Simulation summary

ErS₂ (space group P2₁/c) | r²SCAN (remark: 4f levels left out) | distance to the convex hull 29 meV per atom | ρ_calc 6.55 g/cm3
Bi₂ZnSr₂ (space group Pbcm) | r2SCAN+rVV10 | B/G 1.50 | longitudinal elastic wave velocity (vl) 3.16 km s⁻¹ | shear-wave speed cs 1.88 km s⁻¹ | average acoustic velocity 2.08 km s⁻¹ | Debye temp. 192 K | κ_min 0.37 W/(m·K)
Zn₄PtPd₃La₂ (space group P4̄m2) | r²SCAN | Re(ε) at 633 nm -5.2 | imaginary part of the dielectric function at 633 nm 12
Fr2TlAs (space group Amm2) | r2SCAN shifted to the HSE06 gap + spin-orbit coupling | a-axis refractive index at 589 nm 2.82 | refractive index for 589 nm light polarised parallel to the b-axis 2.45 | refractive index along the c axis at 589 nm 3.07
NbSnF₆ (space group C2/m) | r²SCAN | effective electron mass in the b direction 3.2 mₑ | electron effective mass me* along the c direction 5.1 mₑ | electron effective mass perpendicular to the bc plane 7.1 mₑ
Pd8SiBi2 (space group C2/m) | r²SCAN | per-atom electron population of the occupied Pd(4d) states 9.4 | normalized first moment of the occupied Pd 4d projected density of states about EF -2.91 eV | per-atom electron population of the occupied Si(3p) states 2.6 | normalized first moment of the occupied Si 3p projected density of states about EF -4.39 eV | per-atom electron population of the occupied Bi(6s) states 1.7 | normalized first moment of the occupied Bi 6s projected density of states about EF -11.56 eV
Mg₉SrBa₂ (space group R3̄m) | r²SCAN | hyperbolic bandwidth 0.00 eV | average interband ε₂ between 800 and 2500 nm 41
Y₆CN₂S₂ (space group C2/m) | r²SCAN | unscreened Drude plasma energy 3.13 eV | smallest eigenvalue of the unscreened plasma frequency tensor 2.69 eV | first (lowest) plasmon energy 14.46 eV | fraction of incident sunlight absorbed by an opaque specimen 62 % | VLT (10 nm film) 53 % | hyperbolic bandwidth 0.00 eV